Computed values

BiO2Pb2 (P2_1/m) | HSE06 with spin-orbit coupling | Eg (HSE06+SOC): 0.33 eV | topological gap (HSE06): 0.33 eV
BaPbSn (P-3m1) | HSE06 with spin-orbit coupling | Eg (HSE06+SOC): 0.13 eV | topological gap (HSE06): 0.13 eV
NaSnTe (P-3m1) | HSE06 with spin-orbit coupling | Eg (HSE06+SOC): 0.25 eV | topological gap (HSE06): 0.25 eV
CGe2Sc3Y (I4mm) | HSE06 with spin-orbit coupling | Eg (HSE06+SOC): 0.00 eV | E_inv (HSE06, negative for inverted bands): -0.52 eV
Tl5BiO4 (C2/m) | HSE06 with spin-orbit coupling | Eg (HSE06+SOC): 0.00 eV | E_inv (HSE06, negative for inverted bands): -0.14 eV
Au3Bi2Na2Rb (R-3m) | HSE06 with spin-orbit coupling | Eg (HSE06+SOC): 0.00 eV | E_inv (HSE06, negative for inverted bands): -0.32 eV | topological gap (HSE06): 0.00 eV
BiMgPo (R-3m) | HSE06 with spin-orbit coupling | Eg (HSE06+SOC): 0.00 eV | topological gap (HSE06): 0.00 eV
BiCdTe (R-3m) | HSE06 with spin-orbit coupling | Eg (HSE06+SOC): 0.00 eV | topological gap (HSE06): 0.00 eV
BaBi2Se2Tl2 (R-3m) | HSE06 with spin-orbit coupling | Eg (HSE06+SOC): 0.25 eV | topological gap (HSE06): 0.25 eV
Bi2H2INa (P-3m1) | HSE06 with spin-orbit coupling | Eg (HSE06+SOC): 0.45 eV
AgBiCa (P-62m) | HSE06 with spin-orbit coupling | Eg (HSE06+SOC): 0.08 eV
HgRbSb (P6_3/mmc) | HSE06 with spin-orbit coupling | Eg (HSE06+SOC): 0.32 eV | topological gap (HSE06): 0.32 eV
MgAuN (F-43m) | HSE06 with spin-orbit coupling | Eg (HSE06+SOC): 0.14 eV | E_inv (HSE06, negative for inverted bands): -3.46 eV | topological gap (HSE06): 0.14 eV
AgCaSb (Pnma) | HSE06 with spin-orbit coupling | Eg (HSE06+SOC): 0.31 eV | E_inv (HSE06, negative for inverted bands): 0.87 eV | topological gap (HSE06): 0.00 eV